α-SnO in P4/nmm, interstitial W by r2SCAN+rVV10 with HSE06 band edges (remark: an unsure finite-size correction; a lower state may be missing; spin-orbit coupling matters here, and is left out; less sure for a partly filled d or f shell; this method missed its lab check) -> donor level (+/0) above E_v 0.22 eV, donor level (+/0) below E_c 0.06 eV
a-GaZnO (Ga:Zn = 5:1), O atom (bonded to 2 Ga and 1 Zn; 3.69 Å from the defect) at an O vacancy (charge 0; the missing O was bonded to 2 Ga and 1 Zn; nearest metals Ga at 1.6 Å, Ga at 1.8 Å, Zn at 2.5 Å, Ga at 3.0 Å and Ga at 3.3 Å) by HSE06 on r2SCAN geometries (remark: such values missed their lab check; a learned potential made the glass) -> C_Q (e²qQ/h) of ¹⁷O 5.53 MHz